DFT results

1. NbV8W3 [P3m1]: DFT (r2SCAN) states at the Fermi level 0.54 per eV per atom
2. Y4ZnInAl2 [R-3m]: DFT (r2SCAN) states at the Fermi level 0.40 per eV per atom
3. Y6SnTe5 [C2/m]: r²SCAN+rVV10 states at the Fermi level 0.46 per eV per atom
4. La3FeBi [P63/mmc]: r²SCAN+rVV10 states at the Fermi level 0.69 per eV per atom
5. Sr2Ag4GaAl3 [P-4m2]: DFT (r2SCAN) states at the Fermi level 0.47 per eV per atom
6. K3Ag2CdCl9 [P-3m1]: r²SCAN+rVV10 states at the Fermi level 0.21 per eV per atom
7. Zr2Sb [I4/mmm]: DFT (r2SCAN) states at the Fermi level 0.64 per eV per atom
8. Rh2CdIn [Fm-3m]: DFT (r2SCAN) states at the Fermi level 0.37 per eV per atom
9. La2Al2Ge3 [C2/m]: DFT (r2SCAN) states at the Fermi level 0.50 per eV per atom
10. CuAu2GeSe4 [I-4]: DFT (r2SCAN) states at the Fermi level 0.62 per eV per atom
11. ZrSiAs [P4/nmm]: DFT (r2SCAN) states at the Fermi level 0.30 per eV per atom
12. La2Pt4AgSb3 [P-4m2]: DFT (r2SCAN) states at the Fermi level 0.38 per eV per atom